## clean In<sub>0.5</sub>Ga<sub>0.5</sub>As(110), surface In atom (bonded to 2 As, and to 2 O of the adsorbate; 0.7 Å below the adsorbate-free surface's top heavy atom) beside intact adsorbed RuO4, areal coverage of 0.69 per square nanometer
r2SCAN ΔSCF on r2SCAN+rVV10 geometries results
remark: its lab check passed, but had no case like this; the alloy is an ordered stand-in; a bond of the surface opens
core-level In 3d5/2 binding-energy shift (relative to the substrate's own line): 0.45 eV
initial-state part of the In 3d5/2 shift (relative to the substrate's own line): 0.09 eV
final-state (screening) part of the In 3d5/2 shift (relative to the substrate's own line): 0.36 eV

## Mo(110), with half a layer of O in threefold hollows (2×1), In atom (in C2H6In; bonded to 2 C, and to 2 O of the surface) of the adsorbed product of the step InMe3 → InMe2* + Me*, coverage 0.89 per nm²
RPBE ΔSCF on r2SCAN+rVV10 geometries results
remark: not checked against measurements; the product may have lower forms
core-level In 3d5/2 binding-energy shift (relative to In bonded to 3 C in gaseous InMe3, after adding the adsorbate-free surface's work function): -0.36 eV

## surface-hydroxylated bixbyite-structured In<sub>2</sub>O<sub>3</sub>(111) bearing 3.4 bridge-bonded OH per nm², surface In atom (bonded to 5 O, and to O of the adsorbate; 1.4 Å below the adsorbate-free surface's top heavy atom; one of 2 alike) beside reacted hexafluoroacetylacetone (enol) (split into C5HF6O2 (on In) and H (on O)), areal coverage of 0.56 per square nanometer
PBEsol ΔSCF on r2SCAN+rVV10 geometries results
remark: its lab check passed, but had no case like this; other products may be lower
core-level In 3d5/2 binding-energy shift (relative to the substrate's own line): 0.29 eV